CaCdF4 in P4/mmm, No. 123, (100) in-plane biaxial strain of +0.8% by LDA -> CBM effective mass 0.49 m_0
Sn2HfGeSi2N8 in Pm, -1.6% biaxial strain in the (001) plane by LDA -> volume per atom 13 Å^3/atom